Computed values

| Formula | Space group | Case | Theory | Remark | Lowest principal value of the elastic dipole difference, saddle point minus orientation-averaged ground state (positive = expansive) [eV] | ΔP2 (ΔP1 ≤ ΔP2 ≤ ΔP3), principal values of the saddle-point elastic dipole minus the orientation-averaged ground-state dipole, positive = expansive [eV] | ΔP_max, largest principal elastic dipole of the transition state after subtracting the orientation-averaged ground-state dipole (positive for dilatation of the crystal) [eV] |
|---|---|---|---|---|---|---|---|
| C-type Y2O3 | - | vacancy-assisted diffusion of substitutional Hf on Y sites, path: the lowest for long-range travel, charge -2 | HSE06 | a rival form or path lies close; not checked against measurements | -4.4 | 8.4 | 16.9 |
| cubic BAs | F-43m | Co migration by the interstitial mechanism, path: the lowest for long-range travel, charge 0 | HSE06 | not checked against measurements | -1.8 | 4.7 | 7.5 |
| BN | F-43m | Ag migration by the interstitial mechanism, path: the lowest for long-range travel, charge 0 | HSE06 | not checked against measurements | -29.2 | -2.1 | 31.2 |
| ZrSiO4 | I41/amd | W migration by the interstitial mechanism, path: the lowest for long-range travel along one line, charge +2 | PBEsol | a change of spin could lower the barrier; the supercell may bias an open shell's anisotropy; not checked against measurements | -4.5 | 4.1 | 9.0 |
| α-Al2O3 | R-3c | Pt migration by the interstitial mechanism, path: the lowest for long-range travel, charge +2 | r2SCAN | a change of spin could lower the barrier; a rival form or path lies close; the supercell may bias an open shell's anisotropy; not checked against measurements | -3.7 | 7.3 | 25.6 |
| α-quartz GeO2 | - | Ti_i diffusion, path: the lowest for long-range travel along one line, charge +4 | PBEsol | a rival form or path lies close; not checked against measurements | -4.7 | 1.4 | 3.6 |